TPSS gives Sb substituting for As (site 4 of 4) in Al7P3As4 (P1) (1 in 8) (remark: doubtful: it includes the strain energy of another functional's geometry) a substitution energy of 1.03 eV. r2SCAN gives neutral Hf_Zr (site 3 of 3) in Zr3Hf3CN5 (#25) (relative to the pure elements, supercell of 24 atoms) a formation energy of 0.14 eV. Experiment gives CdSe (P63mc) a band gap of 1.74 eV (300 K). HSE06 gives CdSe (cadmium selenide) (#136) a computed smallest direct gap of 1.651 eV. HSE06 predicts that RbGaF3 (P-1) has a computed band gap of 6.29 eV.